Simulation summary

When NiPt [Cm] is calculated with DFT (r2SCAN), the elastic stiffness C11 is 340 GPa, the elastic stiffness C12 is 136 GPa, the elastic stiffness C13 is 164 GPa, the elastic stiffness C22 is 380 GPa, the elastic stiffness C23 is 165 GPa and the elastic stiffness C33 is 321 GPa.

We ran DFT (r2SCAN) on Ca6AuIn5 [Cmmm] and found that its elastic stiffness C44 is 35.3 GPa, its elastic stiffness C55 is 38.1 GPa and its elastic stiffness C66 is 7.1 GPa.

When Na(CH4ON2)Cl·H2O [C2] is calculated with r2SCAN+rVV10, the elastic stiffness C46 is -3.6 GPa.

When Cu2CdGeSe2S2 [Fmm2] is calculated with DFT (r2SCAN), the elastic stiffness C44 is 35.7 GPa, the elastic stiffness C55 is 36.7 GPa and the elastic stiffness C66 is 16.3 GPa.

We ran r2SCAN+rVV10 on C16H12AgClN2O4S [P-1] and found that its elastic stiffness C45 is 0.0 GPa, its elastic stiffness C46 is 0.9 GPa and its elastic stiffness C56 is -0.3 GPa.

We ran DFT (r2SCAN) on FeAl [P4/mmm] and found that its elastic stiffness C11 is 114 GPa, its elastic stiffness C12 is 100 GPa, its elastic stiffness C13 is 86.5 GPa, its elastic stiffness C33 is 271 GPa, its elastic stiffness C44 is 108 GPa and its elastic stiffness C66 is 146 GPa.

We ran DFT (r2SCAN) on Ni4P3S5 [R3] and found that its elastic stiffness C15 is 0.8 GPa.

When NaSr3BiO6 [R-3c] is calculated with DFT (r2SCAN), the elastic stiffness C11 is 145 GPa, the elastic stiffness C12 is 63.7 GPa, the elastic stiffness C13 is 46.6 GPa, the elastic stiffness C33 is 178 GPa, the elastic stiffness C44 is 51.8 GPa and the elastic stiffness C14 is 2.2 GPa.

We ran DFT (r2SCAN) on Gd4Zr3O12 [P1] and found that its elastic stiffness C45 is 0.3 GPa, its elastic stiffness C46 is 3.2 GPa and its elastic stiffness C56 is 2.9 GPa.

When Ca2Nb2O7 [Fd-3m] is calculated with DFT (r2SCAN), the elastic stiffness C11 is 273 GPa, the elastic stiffness C12 is 95.7 GPa and the elastic stiffness C44 is 110 GPa.

When Cu2ZnMnS4 [I-42m] is calculated with DFT (r2SCAN), the elastic stiffness C11 is 90.8 GPa, the elastic stiffness C12 is 70.5 GPa, the elastic stiffness C13 is 66.8 GPa, the elastic stiffness C33 is 92.8 GPa, the elastic stiffness C44 is 31.6 GPa and the elastic stiffness C66 is 33.2 GPa.

When CaZrIrO6 [P-31c] is calculated with DFT (r2SCAN), the elastic stiffness C11 is 230 GPa, the elastic stiffness C12 is 113 GPa, the elastic stiffness C13 is 68.5 GPa, the elastic stiffness C33 is 100 GPa, the elastic stiffness C44 is 48.3 GPa and the elastic stiffness C15 is 9.3 GPa.

When Ba2SiTe4 [P2_1/m] is calculated with r2SCAN+rVV10, the elastic stiffness C44 is 15.9 GPa, the elastic stiffness C55 is 19.0 GPa, the elastic stiffness C66 is 7.1 GPa, the elastic stiffness C15 is -13.2 GPa, the elastic stiffness C25 is 0.8 GPa and the elastic stiffness C35 is 6.5 GPa.

We ran DFT (r2SCAN) on CaSc2Pd4Zn [R-3m] and found that its elastic stiffness C11 is 145 GPa, its elastic stiffness C12 is 81.4 GPa, its elastic stiffness C13 is 51.7 GPa, its elastic stiffness C33 is 53.6 GPa, its elastic stiffness C44 is 23.1 GPa and its elastic stiffness C14 is -5.1 GPa.

We ran r2SCAN+U on Cs2TlFeF6 [Fm-3m] and found that its elastic stiffness C11 is 75.5 GPa, its elastic stiffness C12 is 22.9 GPa and its elastic stiffness C44 is 10.7 GPa.

When Bi2CuMnO6 [C2] is calculated with r2SCAN+U, the elastic stiffness C11 is 188 GPa, the elastic stiffness C12 is 68.9 GPa, the elastic stiffness C13 is 85.6 GPa, the elastic stiffness C22 is 209 GPa, the elastic stiffness C23 is 90.6 GPa and the elastic stiffness C33 is 242 GPa.

We ran r2SCAN+U on Ca2MnTaO6 [P21/m] and found that its elastic stiffness C46 is 5.1 GPa.

We ran DFT (r2SCAN) on CsCuO2 [Cmcm] and found that its elastic stiffness C44 is 11.4 GPa, its elastic stiffness C55 is 6.3 GPa and its elastic stiffness C66 is 7.0 GPa.

When HoNiSn [P-62m] is calculated with DFT (r2SCAN), the elastic stiffness C11 is 184 GPa, the elastic stiffness C12 is 58.2 GPa, the elastic stiffness C13 is 79.3 GPa, the elastic stiffness C33 is 148 GPa and the elastic stiffness C44 is 73.6 GPa.

We ran r2SCAN+U on CoFeP2O7 [P1] and found that its elastic stiffness C44 is 70.0 GPa, its elastic stiffness C55 is 64.2 GPa, its elastic stiffness C66 is 81.2 GPa, its elastic stiffness C14 is -5.5 GPa, its elastic stiffness C15 is 11.2 GPa and its elastic stiffness C16 is 8.3 GPa.

We ran DFT (r2SCAN) on Mg3Pt2Ag [Cmmm] (remark: elastically unstable) and found that its elastic stiffness C44 is 61.4 GPa, its elastic stiffness C55 is 61.3 GPa and its elastic stiffness C66 is -3.4 GPa.

We ran DFT (r2SCAN) on Ca10(PO4)6S [P-3] and found that its elastic stiffness C15 is -0.4 GPa.

We ran DFT (r2SCAN) on Sr2AgFe2N3 [C2/c] and found that its elastic stiffness C44 is 45.3 GPa, its elastic stiffness C55 is 55.6 GPa, its elastic stiffness C66 is 44.7 GPa, its elastic stiffness C15 is -0.8 GPa, its elastic stiffness C25 is 5.3 GPa and its elastic stiffness C35 is -3.5 GPa.

We ran DFT (r2SCAN) on Au2Ga2Al [P6_3/mmc] and found that its elastic stiffness C11 is 127 GPa, its elastic stiffness C12 is 109 GPa, its elastic stiffness C13 is 62.1 GPa, its elastic stiffness C33 is 236 GPa and its elastic stiffness C44 is 45.3 GPa.